DFT results

| Crystal | System | Functional | Remark | Result |
|---|---|---|---|---|
| gas-phase reaction WOCl4 → WCl4 + O | - | r2SCAN-D4//PBE0-D3(BJ) | not checked against measurements | bond dissociation enthalpy at 298 K 610.4 kJ/mol |
| the gas-phase reaction AlH2(iBu) → AlH2 + iBu | - | PBE0-D3(BJ) | not checked against measurements | bond dissociation enthalpy at 298 K 310.4 kJ/mol; reaction entropy at 298 K and 1 bar 172 J/(mol K) |
| gas-phase reaction InH2F → InHF + H | - | CCSD(T)//PBE0-D3(BJ) | not checked against measurements | bond dissociation enthalpy at 298 K 291.5 kJ/mol |
| gas-phase reaction MgCl(NHMe) → MgCl + NHMe | - | ωB97M-V//PBE0-D3(BJ) | not checked against measurements | bond dissociation enthalpy at 298 K 310.2 kJ/mol; Gibbs energy of reaction at 298 K and 1 bar 266 kJ/mol; Gibbs energy of reaction at 500 K and 1 bar 235 kJ/mol; Gibbs energy of reaction at 700 K and 1 bar 204 kJ/mol |
| the gas-phase reaction Ti(NMe2)4(NMe3) → Ti(NMe2)4 + NMe3 | - | PBE0-D3(BJ) | not checked against measurements; a ligand is only loosely held | bond dissociation enthalpy at 298 K 17.5 kJ/mol; reaction entropy at 298 K and 1 bar 149 J/(mol K) |
| gas-phase reaction In(CF3)Cl2 → InCl2 + CF3 | - | PBE0-D3(BJ) | not checked against measurements | bond dissociation enthalpy at 298 K 211.2 kJ/mol; reaction entropy at 298 K and 1 bar 157 J/(mol K) |
| the gas-phase reaction WF2(OH)4 → WF(OH)4 + F | - | r2SCAN-D4//PBE0-D3(BJ) | - | bond dissociation enthalpy at 298 K 480.7 kJ/mol |
| the gas-phase reaction Rh(EtCp)(CO)2 → Rh(EtCp)(CO) + CO | - | ωB97M(2)//PBE0-D3(BJ) | not checked against measurements; a ground state's spin is unsure | bond dissociation enthalpy at 298 K 231.2 kJ/mol |
| the gas-phase reaction Hf(NMe2)4(NCMe) → Hf(NMe2)4 + MeCN | NCMe: acetonitrile | r2SCAN-D4//PBE0-D3(BJ) | not checked against measurements | bond dissociation enthalpy at 298 K 29.2 kJ/mol |
| gas-phase reaction Rh(C5Me5)(cod) → Rh(C5Me5) + cod | cod: 1,5-cyclooctadiene | r2SCAN-D4//PBE0-D3(BJ) | not checked against measurements | bond dissociation enthalpy at 298 K 395.2 kJ/mol |
| gas-phase reaction AlMe2Br → AlMeBr + Me | - | ωB97M-V//PBE0-D3(BJ) | not checked against measurements | bond dissociation enthalpy at 298 K 352.9 kJ/mol; Gibbs energy of reaction at 298 K and 1 bar 308 kJ/mol; Gibbs energy of reaction at 500 K and 1 bar 276 kJ/mol; Gibbs energy of reaction at 700 K and 1 bar 245 kJ/mol |
| the gas-phase reaction Cr(PF3)5 → Cr(PF3)4 + PF3 | - | PBE0-D3(BJ) | this method missed its lab check | bond dissociation enthalpy at 298 K 176.6 kJ/mol; reaction entropy at 298 K and 1 bar 166 J/(mol K) |
| gas-phase reaction WF5(OH) → WF4(OH) + F | - | ωB97M-V//PBE0-D3(BJ) | - | bond dissociation enthalpy at 298 K 452.0 kJ/mol; Gibbs energy of reaction at 298 K and 1 bar 410 kJ/mol; Gibbs energy of reaction at 500 K and 1 bar 381 kJ/mol; Gibbs energy of reaction at 700 K and 1 bar 352 kJ/mol |
| gas-phase reaction Sb(CF3)3 → Sb(CF3)2 + CF3 | - | r2SCAN-D4//PBE0-D3(BJ) | - | bond dissociation enthalpy at 298 K 210.4 kJ/mol |
| gas-phase reaction AlH3(NH2Me) → AlH3 + MeNH2 | - | CCSD(T)//PBE0-D3(BJ) | - | bond dissociation enthalpy at 298 K 128.3 kJ/mol |
| gas-phase reaction SiCl3(OtBu) → SiCl3 + OtBu | - | CCSD(T)//PBE0-D3(BJ) | not checked against measurements | bond dissociation enthalpy at 298 K 502.7 kJ/mol |